InP3Sb4 [Cm, #8], constrained to the InB3Sb4 lattice / r2SCAN+D4+SOC / DOS near EF (about ±0.2 eV): 0.418 states/eV per atom
La-Co-Ni compound La2Co3Ni [R-3m, #166] / WC / DOS near EF (about ±0.4 eV): 1.046 states/eV per atom / near-EF spin polarization: -32.02 % / highest spin magnetic moment among all atomic sites: 0.552 μ_B